{"formula": "Y4Al2O", "sg": "I4/mmm", "case": "(100) surface, 6.8 Å film", "xc": "SOGGA", "density of electronic states g(E) within roughly 0.2 eV on either side of the Fermi level [states/eV per atom]": 1.009}
{"formula": "SnIn5Au3", "case": "slab model of the (010) surface, about 14 Å thick ({110} on the underlying cubic axes), with Al for the outermost In", "xc": "PBEsol", "vacuum work function [eV]": 4.43}
{"formula": "Al2Cs2P2S (010)", "sg": "C2/m", "case": "7.9 Å film", "xc": "WC", "remark": "doubtful: it includes the strain energy of another functional's geometry", "surface energy [J/m²]": 0.44}
{"formula": "NiSe (nickel monoselenide)", "case": "slab model of the (0001) surface, about 8 Å thick, with Te for the outermost Se", "xc": "TM", "density of electronic states g(E) within roughly 0.2 eV on either side of the Fermi level [states/eV per atom]": 0.796}
{"formula": "W4Zn3MgO16", "sg": "P2", "case": "neutral O vacancy (V_O) (site 1 of 8), 24-atom cell", "xc": "r2SCAN", "net magnetic moment of the simulation cell (spin only) [Bohr magnetons]": 2}
{"formula": "purple plague (gold dialuminide)", "sg": "Fm-3m", "case": "Sn on the Au site (Sn_Au), 7.69% Sn", "xc": "r2SCAN", "density of electronic states g(E) within roughly 0.4 eV on either side of the Fermi level [states/eV per atom]": 0.247}
{"formula": "Cu2ScY (110)", "sg": "P4/mmm", "case": "4.7 Å film", "xc": "HISS", "remark": "doubtful: it includes the strain energy of another functional's geometry", "surface energy [J/m²]": 1.18}
{"formula": "V5Ti", "case": "slab model of the (110) surface, about 14 Å thick ({211} on the underlying cubic axes)", "xc": "BEEF-vdW", "density of electronic states g(E) within roughly 0.2 eV on either side of the Fermi level [states/eV per atom]": 1.511}
{"formula": "monoclinic double perovskite NbInSr2O6", "case": "Zr on the Nb site (Zr_Nb), 1 in 4", "xc": "HSE06", "remark": "doubtful: it includes the strain energy of another functional's geometry", "substitution energy [eV]": 1.73}
{"formula": "AgBa2", "case": "slab model of the (100) surface, about 12 Å thick, with Cd for the outermost Ag", "xc": "AM05", "density of electronic states g(E) within roughly 0.2 eV on either side of the Fermi level [states/eV per atom]": 0.989}
{"formula": "Ta2AlC", "sg": "R3m", "case": "(11-20) surface, 7.7 Å film", "xc": "r2SCAN", "density of electronic states g(E) within roughly 0.2 eV on either side of the Fermi level [states/eV per atom]": 0.512}
{"formula": "SnInSb (11-20)", "sg": "P3m1", "case": "10.7 Å film", "xc": "HISS+SOC", "theoretical VBM–CBM gap [eV]": 0.00}